DFT results

deposition of solid Mo from gaseous Mo(CH2CHCH2)4 and CH3OH by Mo(CH2CHCH2)4 + 2 CH3OH → Mo + 4 CH3CHCH2 + 2 HCHO, with all other species gaseous by ωB97M-V with measured sublimation enthalpies (remark: this method missed its lab check) => reaction enthalpy at 298 K -1.13 eV
reaction 2 Rh(CH2CHCH2)3(g) + 9 AlH3(N(CH3)3)(g) → Rh2Al9(s) + 9 N(CH3)3(g) + 9 C2H4(g) + 21/2 H2(g) by CCSD(T) with measured sublimation enthalpies and rev-vdW-DF2's formation energy of the solid => reaction enthalpy at 298 K -4.74 eV
the reaction Ru(cod)(CO)3(g) + 2 CH3OH(g) → Ru(s) + 4 C2H4(g) + 2 HCHO(g) + 3 CO(g), cod: 1,5-cyclooctadiene by ωB97M(2) with measured sublimation enthalpies (remark: the same calculation in ωB97M-V missed its lab check) => reaction enthalpy at 298 K 5.13 eV
reaction MoO2Cl2(g) + 5/3 Si3H8(g) → MoSi2(s) + SiCl2(g) + 2 SiO(g) + 20/3 H2(g) by ωB97M-V with measured sublimation enthalpies and rev-vdW-DF2's formation energy of the solid (remark: this method missed its lab check) => reaction enthalpy at 298 K -1.05 eV
the reaction Rh(EtCp)(chd)(g) + 26 H2O(g) → Rh(s) + 13 CO2(g) + 69/2 H2(g), chd: 1,3-cyclohexadiene by ωB97M(2) with measured sublimation enthalpies (remark: the same calculation in ωB97M-V missed its lab check) => reaction enthalpy at 298 K 10.37 eV
reaction Ru(Me-amd)2(CO)2(g) + 3 [AlH(CH3)2]2(g) → RuAl6(s) + 2 CH3CHNCH3(g) + CH2NH(g) + HCN(g) + 2 CO(g) + 3 H2(g) + 12 CH3(g), Me-amd: N,N'-dimethylacetamidinate by CCSD(T) with measured sublimation enthalpies and rev-vdW-DF2's formation energy of the solid => reaction enthalpy at 298 K 23.35 eV
reaction RhH(PF3)4(g) + SiH3CH3(g) → RhSi(s) + 4 PF3(g) + 3/2 H2(g) + CH4(g) by ωB97M-V with measured sublimation enthalpies and rev-vdW-DF2's formation energy of the solid (remark: this method missed its lab check) => reaction enthalpy at 298 K -0.45 eV
reaction CoCp(CO)2(g) + 3 SiH2Cl2(g) → CoSi2(s) + SiCl2(g) + 5/2 C2H2(g) + 2 CO(g) + H2(g) + 4 HCl(g) by ωB97M(2) with measured sublimation enthalpies and rev-vdW-DF2's formation energy of the solid (remark: the same calculation in ωB97M-V missed its lab check) => reaction enthalpy at 298 K 10.52 eV
the reaction TiCl4(g) + 2 Si2H6(g) → TiSi2(s) + 2 SiCl2(g) + 6 H2(g) by ωB97M(2) with measured sublimation enthalpies and rev-vdW-DF2's formation energy of the solid (remark: the same calculation in ωB97M-V missed its lab check) => reaction enthalpy at 298 K 1.57 eV
reaction 9 Cu(dmap)2(g) + 22 [Al(CH3)2Cl]2(g) → Cu9Al4(s) + 18 Al(dmap)(CH3)2(g) + 22 Al(CH3)Cl2(g) + 30 CH3(g), dmap: 1-dimethylamino-2-propoxide by ωB97M(2) with measured sublimation enthalpies and rev-vdW-DF2's formation energy of the solid (remark: the same calculation in ωB97M-V missed its lab check) => reaction enthalpy at 298 K 39.55 eV
the reaction Ni(acac)2(g) + 2 SiH3N(CH3)2(g) → NiSi2(s) + 2 CH3C(O)CHCCH2(g) + 2 CH3NCH2(g) + 3 H2(g) + 2 H2O(g), acac: acetylacetonate by ωB97M(2) with measured sublimation enthalpies and rev-vdW-DF2's formation energy of the solid (remark: the same calculation in ωB97M-V missed its lab check) => reaction enthalpy at 298 K 5.09 eV
the reaction TaCl5(g) + 3/2 Si3H8(g) → TaSi2(s) + 5/2 SiCl2(g) + 6 H2(g) by ωB97M(2) with measured sublimation enthalpies and rev-vdW-DF2's formation energy of the solid (remark: the same calculation in ωB97M-V missed its lab check) => reaction enthalpy at 298 K 1.28 eV
reaction 13/6 [Al(N(CH3)2)3]2(g) + TiBr4(g) → Al3Ti(s) + 4/3 AlBr3(g) + 13 CH3NCH2(g) + 13/2 H2(g) by ωB97M-V with measured sublimation enthalpies and rev-vdW-DF2's formation energy of the solid (remark: this method missed its lab check) => reaction enthalpy at 298 K 20.90 eV
reaction 1/2 [CoCl2]2(g) + 3 Si2Cl6(g) → CoSi(s) + 5 SiCl4(g) by ωB97M(2) with measured sublimation enthalpies and rev-vdW-DF2's formation energy of the solid (remark: the same calculation in ωB97M-V missed its lab check) => reaction enthalpy at 298 K -3.51 eV
reaction IrH(PF3)4(g) + 10 Al(CH3)2Cl(g) + 13 H2(g) → IrAl(s) + 5 Al(CH3)Cl2(g) + 4 AlF3(g) + 15 CH4(g) + 4 PH3(g) by CCSD(T) with measured sublimation enthalpies and rev-vdW-DF2's formation energy of the solid => reaction enthalpy at 298 K -17.61 eV
reaction Ir(EtCp)(CO)2(g) + 1/2 H2O2(g) → Ir(s) + cyclo[C(CHCH3)CHCHCHCH](g) + 2 CO(g) + H2O(g) by ωB97M-V with measured sublimation enthalpies (remark: this method missed its lab check) => reaction enthalpy at 298 K 0.11 eV